formula, symmetry, case, functional, calculated band gap [eV]
SbTe2, P21/m, -, r2SCAN+D4, 0.0
Hf4GaN2, No. 194, -, r2SCAN, 0.0
K2HgSnTe4, No. 121, start: r²SCAN, GW (G0W0@r2SCAN), 1.4
Ag2HgSiS4, No. 31, -, HSE06, 1.7